fluorine-assisted abstraction Si2H6* + F* → SiH3SiH2* + HF* on Mo(110) precovered with 10.7 F per nm², in-plane cell area 1.12 nm² by r2SCAN+rVV10//rev-vdW-DF2 (remark: the same calculation in rev-vdW-DF2 missed its lab check on clean surfaces' barriers; an adsorbed state may be short-lived; the layer rearranges into a higher form than its reference, and a lower one may exist; the layer has a lower arrangement that the search missed) -> activation barrier for the back reaction starting from separately adsorbed products 1.77 eV